| formula | symmetry | system | functional | remark | result |
|---|---|---|---|---|---|
| WSe₂ containing 10^20.6 Nb atoms/cm³, grown at 1000 °C and anion richness 0.3 (0 = anion-poor, 1 = anion-rich) | - | - | r2SCAN | an upper limit | compensating charge density (log10 of the value in cm⁻³) 12 |
| monoclinic MgAs₂O₆ | C2/c | - | r²SCAN | - | calculated minimum direct band gap 3.90 eV |
| orthorhombic AuGa | Pnma | - | GGA-PBEsol | - | magnetization M 0.00 Bohr magnetons per atom |
| LaPd | Pm-3m | (110) surface | GGA-PBE | - | E_vac − EF 2.66 eV |
| tetragonal BaSrFe₂O₆ | P4/mmm | - | r2SCAN+U | - | magnetization M 0.80 Bohr magnetons per atom |
| tetragonal KAg₂TaS₄ | I-42m | - | HSE | - | calculated minimum direct band gap 1.57 eV |
| monoclinic ScBe₃AlC₃ | P2₁/m | - | r²SCAN | - | enthalpy of formation -0.39 eV/atom |
| triclinic Rb₂SnTeO₆ | P-1 | - | r²SCAN | - | calculated bandgap energy 2.80 eV |